Calculated properties

Q: What does r²SCAN shifted to the HSE06 gap give for ScYGeO$_5$ in C2/c, no. 15?
A: The absorption threshold for vertical transitions at α = 1 μm⁻¹ is 5.56 eV, the calculated absorption threshold measured from the band-gap energy is 0.21 eV, the absorption threshold for vertical transitions at α = 10 μm⁻¹ is 6.46 eV, the direct contribution to the absorption coefficient at 589 nm is 0.00 per μm and the limiting efficiency of a 0.5-micrometre-thick solar cell based on the direct absorption spectrum is 0.0 %.

Task: estimate the r²SCAN+rVV10 result for C16H24CoN6O12 in P-1.
Answer: calculated minimum direct band gap 2.01 eV

Q: What does r2SCAN give for La2Pt4GaSi3 in P-4m2?
A: The unscreened Drude plasma energy is 4.31 eV, the lowest of the three principal unscreened plasma energies is 1.94 eV, the first (lowest) plasmon energy is 15.62 eV, the quasi-static Q$_{LSPR}$ (−ε$_1$/ε$_2$) at 633 nm is 0.28, the solar absorptance of an opaque sample is 42 % and the daylight transmittance of a 10 nm film is 38 %.

Task: estimate the r2SCAN result for the Ca-Ni-Al compound CaNi$_2$Al$_3$ in P6/mmm, no. 191.
Answer: unscreened Drude plasma energy 5.03 eV, lowest of the three principal unscreened plasma energies 4.65 eV, first (lowest) plasmon energy 15.11 eV, quasi-static Q$_{LSPR}$ (−ε$_1$/ε$_2$) at 633 nm 0.12, solar absorptance of an opaque sample 39 % and daylight transmittance of a 10 nm film 35 %

Q: What does r²SCAN shifted to the HSE06 gap give for V2CoIrGe2 in Pm?
A: The refractive index at 589 nm for light polarized along b is 7.18, the index of refraction at 589 nm for light polarized 37° from the c-axis is 7.21 and the refractive index n at 47° from [100] (λ = 589 nm) is 7.28.

Task: estimate the r²SCAN+rVV10 result for the rubidium strontium bismuth bromide RbSrBiBr$_6$ in P-31c, no. 163.
Answer: V/N 39.6 Å³ per atom

Task: estimate the r2SCAN result for CLa2PdRu in P4/mmm, no. 123.
Answer: ħω_p 4.53 eV, root-mean-square Fermi velocity 5.88 ×10⁵ m/s, ρ·λ 14.6 ×10⁻¹⁶ Ω m², minimum plasma energy ħω_p 3.43 eV, maximum plasma frequency 6.17 eV and resistivity–mean free path product along the best axis 8.45 ×10⁻¹⁶ Ω m²

Task: estimate the r2SCAN result for K3ScMo3O12 in Pca21.
Answer: electron effective mass along the c axis 4.0 m₀, m$_e$*[100] 4.3 m₀ and m$_e$* along b 17 m₀

Q: What does r2SCAN give for AuSc$_4$GeO in Cmcm, no. 63?
A: The Ge 4p orbital occupancy per atom is 3.5, the occupied Ge 4p band centre relative to E$_F$ is -2.37 eV, the O 2p orbital occupancy per atom is 4.9 and the occupied O 2p band centre relative to E$_F$ is -6.70 eV.

Q: What does r²SCAN shifted to the HSE06 gap give for AuLa$_2$As$_2$O in C2/m, no. 12?
A: The long-wavelength index of refraction is 3.70, the high-frequency dielectric constant is 13.7, the optical constant n at 589 nm is 3.97, the long-wavelength Δn is 0.809, the birefringence at a wavelength of 589 nm is 0.693 and the absorption threshold for vertical transitions at α = 1 μm⁻¹ is 0.89 eV.

Task: estimate the r²SCAN+U result for the copper mercury palladium oxide CuHgPdO$_4$ in Imma, no. 74.
Answer: V/N 12.3 Å³ per atom

Task: estimate the r2SCAN result for Al$_5$C$_3$N in P6$_3$mc, no. 186.
Answer: modulus of rigidity (G) 124 GPa, Young's modulus 301 GPa, Poisson's ratio (μ) 0.22, calculated density 3.02 g cm⁻³, bulk modulus 176 GPa and universal anisotropy index A^U 0.13
Measurements on Al5C3N (P63mc) find a density of 3.039 g/cm³ (X-ray density, X-ray diffraction).